Calculated properties

r2SCAN meta-GGA run on CsPd₃TlPb₄ (P6/mmm), H in an interstitial position (Hᵢ) finished: binding energy of an extra hydrogen atom to the host lattice = -0.09 eV, ΔV on adding one H atom = 5.7 Å³, change in the cell's net magnetic moment due to a single hydrogen interstitial = 0.00 μ_B
r2SCAN+rVV10 run on IrSbTe (P213), interstitial H finished: binding energy of an extra hydrogen atom to the host lattice = -1.02 eV, ΔV on adding one H atom = 4.4 Å³, change in the cell's net magnetic moment due to a single hydrogen interstitial = 0.00 μ_B